{"compound": "CuAlTe2", "space_group": "I-42d", "method": "HSEsol", "heat of formation [eV per atom]": -0.5}
{"compound": "LuCoAl", "space_group": "Amm2", "method": "r2SCAN", "remark": "the magnetic order is undecided", "net magnetic moment μ [Bohr magnetons per atom]": 0.0}
{"compound": "MgCoNi", "space_group": "Amm2", "method": "PBEsol+DMFT at 600 K with a fixed double counting, paramagnetic", "DMFT gap in the paramagnetic phase [eV]": 0.0, "DMFT mass enhancement": 1.82, "electronic specific heat coefficient γ per formula unit from dynamical mean-field theory [mJ/(mol K²)]": 21.2, "largest equal-time local moment ⟨m_z²⟩^(1/2) from dynamical mean-field theory (DMFT) [μB]": 1.50, "largest long-lived local moment of the paramagnet along a single axis from dynamical mean-field theory [μB]": 0.61}
{"compound": "Bi2Ta3S6", "space_group": "P6_3/mcm", "method": "r2SCAN", "net magnetic moment μ [Bohr magnetons per atom]": 0.0}